- Ra2SiO4 [C2/m]: r²SCAN bulk modulus B0 68 GPa
- tetragonal lithium manganese arsenide LiMnAs [P4/nmm]: r2SCAN+rVV10 bulk modulus B0 58 GPa
- hexagonal Co3Rh intermetallic [P6_3/mmc]: r²SCAN bulk modulus B0 233 GPa
- Sr2SbI [R-3m]: r²SCAN bulk modulus B0 24 GPa
- tetragonal Sc29Ta8Ag38Al5 intermetallic [P4/mmm]: r²SCAN bulk modulus B0 101 GPa
- hexagonal thorium vanadium carbide ThVC2 [P6_3/mmc]: r²SCAN bulk modulus B0 198 GPa
- rhombohedral Nb2CN [R-3m]: r²SCAN bulk modulus B0 311 GPa
- monoclinic calcium manganese bismuth nitride Ca38Mn7Bi15N15 [C2/m]: r2SCAN+rVV10 bulk modulus B0 65 GPa
- Co3MoN4 [P-43m]: r²SCAN bulk modulus B0 139 GPa
- Ti8N [Fm-3m]: r²SCAN bulk modulus B0 120 GPa
- monoclinic magnesium indium telluride Mg3In2Te6 [C2]: r2SCAN+rVV10 bulk modulus B0 30 GPa
- trigonal AlGeO3 [P-31m]: r²SCAN bulk modulus B0 146 GPa
- tetragonal lithium gallium aluminum telluride Li2GaAlTe4 [I-4]: r2SCAN+rVV10 bulk modulus B0 32 GPa
- Fe2V2O7 [Fdd2]: r2SCAN+U bulk modulus B0 67 GPa
- orthorhombic terbium iron silicide Tb3Fe2Si3 [Cmcm]: r²SCAN bulk modulus B0 91 GPa
- Cr6PdGa4 [P4/mmm]: r²SCAN bulk modulus B0 97 GPa